DFT results

Task: estimate the PET-MAD-S 1.6+D3(BJ) (machine-learned potential) result for As₄S₃Se₂ [C2/c, #15].
Answer: formation energy from the elements -0.12 eV per atom

Task: estimate the DSH result for CuLi2IrH6 [P-3m1] (on the lattice of NaLi2IrH6).
Answer: theoretical E_g 4.61 eV